Simulation summary

compound	symmetry	functional	result
K2CdPt2O6	C2/m	r2SCAN meta-GGA	nearest neighbours (Pt–O) 2.05 Å; nearest neighbours (Cd–O) 2.26 Å; nearest neighbours (K–O) 2.65 Å
barium chromium oxide Ba$_2$CrO$_4$	P2$_1$/m, No. 11	r2SCAN+U	net magnetic moment 0.0 μB per atom